When V_O with 2 added H near the m-HfO2(001)/a-SiO2 interface (d = 0.7 Å from interface 1 into m-HfO2) is calculated with r²SCAN (remark: one site in one model; the passivant doesn't stay bonded at the defect; a nearby site is lower; a lower state of another sort isn't counted; its depth differs with its charge; the same calculation in HSE06 missed its lab check), the defect level (+4/+2) measured from the valence band edge of monoclinic HfO2 is 1.53 eV.